Crystal	Case	Theory	Remark	Result
α-cristobalite SiO₂(101) with a single-silanol density of 4.9 nm⁻²	band of the O-H stretch of weakly hydrogen-bonded OH bonded to Si (the lower in wavenumber of 2 such; 2 modes per cell) at the reacting site before the step Mo(CO)6 → Mo(CO)5* + CO, supercell cross-section 1.6 nm²	PBEsol	-	mean length of the bonds involved in the stretch 0.985 Å
H-saturated Si(100)-2×1 (two H per dimer, one on each Si)	band of the C-C stretch of CH bonded to two C (mixed with the bend of CH bonded to two C; the highest in wavenumber of 4 such; 2 modes per cell) at the reacting site after the step Si-H* + SiPh(OMe)3 → Si-SiPh(OMe)2* + MeOH, supercell cross-section 1.2 nm²	r2SCAN+rVV10	the product may have lower forms	mean length of the bonds involved in the stretch 1.393 Å; interatomic force constant along the bond axis, from the Cartesian Hessian 31.9 eV/Å²; participation of the named motion in the band 71 %